DFT-r2SCAN predicts that a •Al≡N3 dangling bond with an added Cl, near the interface of Si3N4 on polar-face Al0.25Ga0.75N (cation-polar (0001) Al0.25Ga0.75N/Si3N4 interface #1, site 0.7 Å into Al0.25Ga0.75N) (remark: one site in one model; the site was built around H, so may be tight; a lower structure may be missing; not checked against measurements) has a passivation reaction energy (negative if exothermic) exchanging atoms with Cl2 molecules (Fermi level at mid-gap of Al0.25Ga0.75N) of -1.23 eV and a passivation reaction energy (negative if exothermic) from HCl, releasing 1/2 H2 (Fermi level at mid-gap of Al0.25Ga0.75N) of -0.26 eV.
DFT-HSE06 gives a vacancy on an O site with Cl incorporated, near the interface of SiO2 on Si3N4 (0.2 Å deep in a-Si3N4, measured from interface 1) (remark: one site in one model; the defect moves or rebonds away from this site; not checked against measurements) a passivation reaction energy (negative if exothermic) exchanging atoms with Cl2 molecules (Fermi level at mid-gap of amorphous Si3N4) of -0.61 eV and a passivation reaction energy (negative if exothermic) from HCl, releasing 1/2 H2 (Fermi level at mid-gap of amorphous Si3N4) of 0.37 eV.